DFT results

formula; symmetry; system; method; result
ordered Ga0.625Al0.375As; #8; 4 GPa; PBE0@PBE; calculated energy gap 2.4 eV
ordered InAs0.75Sb0.25; #115; -; PBEsol; bulk modulus B0 53 GPa
PdNiSn4; #123; -; LDA; DOS within ~0.2 eV of EF 0.429 states/eV per atom
ordered Sn0.5Si0.5O2; #65; -; r²SCAN; average volume per atom 10 Å³/atom